Simulation summary

Q: What does HSE06 on r2SCAN geometries give for an H atom (neighbours Zn at 1.76 Å (which has 4 O), In at 1.98 Å (6 O), Zn at 2.12 Å (4 O); nearest O at 2.52 and 2.56 Å) at interstitial H (charge -1; as H on metal; nearest metals Zn at 1.8 Å, In at 2.0 Å, Zn at 2.1 Å, Ga at 3.1 Å and Ga at 3.4 Å) in a-InGaZnO₄ obtained at a quenching rate of 3 K ps⁻¹ (remark: such values missed their lab check, which had only other elements; a learned potential made the glass; usually not the lowest form at this charge; includes a lasting rearrangement of the glass)?
A: The quadrupole coupling C_Q of ²H is 0.029 MHz and the field-gradient asymmetry η is 0.70.